{"compound": "IGZO", "space_group": "No. 10", "system": "fluorine on the oxygen site neighboring nitrogen on the oxygen site (FO–NO), with its cations ordered, in its lowest form at each charge", "method": "r2SCAN meta-GGA", "remark": "the pair may not be bound; not checked against measurements", "trace of the relaxation volume tensor for q = +3, EF at the VBM [Å3]": 18.9, "relaxation volume in charge state +3 with the Fermi level at the conduction band minimum [Å3]": 28.4}